Computed values

compound; symmetry; case; functional; a [Å]; c-axis lattice parameter [Å]; crystallographic density Dx [g/cm3]; average nearest-neighbor distance [Å]; shortest center-to-vertex distance in the Ti coordination polyhedron [Å]; maximum distance from Ti to its first-shell neighbors [Å]
TiSnPtSe6; P312, trigonal; 6 GPa; r²SCAN+rVV10; 6.297; 5.566; 7.259; 2.535; 2.550; 2.550